Formula  Space group  Case  Method  Conduction band minimum below the vacuum level [eV]  lab value
(010)-oriented orthorhombic AlGaP2 surface  Pmc21  13.3 Å film  r²SCAN  3.69  -
(11-20)-oriented CuPt-ordered Ga2AsSb surface  R3m  8.5 Å film  WC  3.86  -
(110)-oriented cubic InN surface  F-43m  7.1 Å film  GGA-PBE  4.65  InN (P63mc): electron affinity = 5.8 eV (approximate value)
KYS2  R-3m  (11-20) surface, 6.1 Å film  HSE  2.04  -
(010)-oriented monoclinic InGa3N4 surface  Cm  6.6 Å film  r²SCAN  4.36  -
(010)-oriented orthorhombic ZnHg2Te3 surface  Imm2  20.6 Å film  GGA-PBE  4.62  -
BaCl2  -  (10-10) film, about 14 Å thick, with Br for the outermost Cl  GGA-PBEsol  2.55  -
trigonal ZrSSe  P-3m1  sheet, 2 layers  LDA  5.53  -